compound & space group & system & functional & remark & result \\
\hline
CaPd2GeSi & I4mm & (100) surface, 8.4 Å film & HSE06 & - & computed bandgap energy 0.00 eV \\
Co$_{4}$FePd$_{4}$ & C2/m & - & PBEsol & - & average bond length from Co to its 12 closest atoms 2.598 Å \\
O$_{8}$PbSn$_{5}$ & P2/m & - & r²SCAN & - & formation energy -1.33 eV/atom \\
Cr$_{2}$O$_{9}$Sr$_{3}$Ti & P3m1 & neutral $\mathrm{V_{Sr}}$ (site 1 of 2), 45-site supercell, all Δμ = 0 relative to the elemental phases & PBEsol & - & E$_{form}$ 6.59 eV \\
FGeSr (11$\bar{2}$0) & R$\bar{3}$m & d$_{slab}$ = 6.1 Å & r²SCAN & - & surface energy per unit area 0.71 J m-2 \\
AuCuSi$_{2}$Y (100) & I$\bar{4}$m2 & d$_{slab}$ = 10.1 Å & PBEsol & - & electronic DOS in a window of about ±0.2 eV centered on the Fermi energy 0.403 states/eV per atom \\
half-Heusler GeIrNb & - & neutral $\mathrm{V_{Nb}}$, 24-site supercell, all Δμ = 0 relative to the elemental phases & OFR2 & doubtful: it includes the strain energy of another functional's geometry & E$_{form}$ 4.60 eV \\
Be$_{2}$GeP$_{4}$Sn (100) & I$\bar{4}$ & d$_{slab}$ = 13.2 Å & HSE06 & doubtful: the cells may differ in a second way, such as a distortion that only some of them made, so their differences needn't come from the stated change & ionisation energy 5.33 eV \\
Ag$_{2}$BaInMg (100) & I$\bar{4}$m2 & d$_{slab}$ = 9.0 Å & HSE06 & - & workfunction 3.20 eV \\
Zn$_{2}$TiO$_{4}$ (zinc orthotitanate) & P4$_{3}$22 & $\mathrm{Fe_{Ti}}$, 1-in-4 replacement & WC & - & computed energy of the lowest unoccupied state relative to the highest occupied state 0.148 eV \\
PtS$_{2}$Se$_{2}$Ta & P3m1 & - & vdW-DF3-opt2 & - & electronic DOS in a window of about ±0.4 eV centered on the Fermi energy 0.314 states/eV per atom \\
In$_{2}$PSb (110) & I$\bar{4}$2d & d$_{slab}$ = 6.6 Å & PBEsol & - & computed bandgap energy 0.24 eV \\
BiInN$_{2}$Sc$_{4}$ (11$\bar{2}$0) & P$\bar{6}$m2 & d$_{slab}$ = 6.6 Å & HSE06 & doubtful: it includes the strain energy of another functional's geometry & surface energy per unit area 1.20 J m-2 \\
CoNi$_{4}$ (001) & I4/m & d$_{slab}$ = 5.2 Å & r2SCAN+rVV10 & - & electronic DOS in a window of about ±0.2 eV centered on the Fermi energy 1.137 states/eV per atom; spin polarization P close to the Fermi level -75.28 %; highest spin magnetic moment among all atomic sites 2.162 μB \\
Fe5C2 & C2/c & (001) surface, 4.9 Å film & HSE06 & - & computed bandgap energy 0.00 eV \\
RuCo2Ni2 & C2/m & (100) surface, 10.8 Å film & PBEsol & - & net magnetic moment μ 0.88 μB/atom \\
Bi$_{2}$CuO$_{4}$ (copper bismuthate) & I4/mmm & $\mathrm{Au_{Cu}}$, 1-in-5 replacement & r2SCAN+D3(BJ)-ATM & - & electronic DOS in a window of about ±0.4 eV centered on the Fermi energy 0.145 states/eV per atom \\
Ga$_{2}$In$_{3}$Sn$_{2}$ (100) & C2/m & d$_{slab}$ = 10.2 Å & vdW-DF-C09 & - & computed bandgap energy 0.00 eV \\
Bi$_{2}$Fe$_{4}$O$_{9}$ & Pbam & $\mathrm{As_{Bi}}$, 1-in-4 replacement & PBEsol+DMFT & not the ground state & largest screened d-shell local moment in the paramagnetic phase 4.718 μB; max. d-shell μ$_{inst}$ 4.744 μB \\
VSn2 & - & (0001) film, about 7 Å thick, with Pb for the outermost Sn & PBEsol & - & highest spin magnetic moment among all atomic sites 2.412 μB \\
Hf$_{3}$S$_{2}$SeTe$_{3}$ & P31m & neutral $\mathrm{Se_{Te}}$, 27-site supercell, all Δμ = 0 relative to the elemental phases & r2SCAN+rVV10 & - & E$_{form}$ -0.85 eV \\
NiRhY$_{4}$ & C2/c & - & HSE06 & - & electronic DOS in a window of about ±0.4 eV centered on the Fermi energy 0.818 states/eV per atom \\
CaGeO$_{8}$P$_{2}$ & C2/c & $\mathrm{Bi_{Ge}}$, 1-in-4 replacement & r²SCAN & - & energy of substitution 3.59 eV \\
HfIr$_{2}$Sc & P4/mmm & - & r²SCAN & - & volume per atom 17.1 Å³ per atom \\